DFT results

According to HSE06 (relaxed in HSE06), O_i in a-InGaZnO4 (at a site where it rests at charge 0 as a peroxide ion, with O bonded to Ga at 2.00 Å, Zn at 2.28 Å, and O bonded to Ga at 1.93 Å, Zn at 2.14 Å, In at 2.43 Å) (remark: a learned potential made the glass; not checked against measurements, and a related check on crystals missed; one site in one model; includes a lasting rearrangement of the glass; a lower form of another sort isn't counted) has a (−1/−2) level's depth below the conduction band minimum of 1.53 eV and a (−1/−2) level relative to the valence band maximum of 0.90 eV.